According to scalar-relativistic PBE0, an isolated pair of neutral Br and Nb atoms (lowest electronic state found, relative to the separate atoms) (remark: not checked against measurements) has an interaction energy at a separation of 1.3 Å of 51.29 eV, an interaction energy at a separation of 1.4 Å of 32.64 eV, an interaction energy at a separation of 1.5 Å of 20.25 eV, an interaction energy at a separation of 1.6 Å of 11.96 eV, an interaction energy at a separation of 1.8 Å of 2.632 eV and an interaction energy at a separation of 2 Å of -1.727 eV.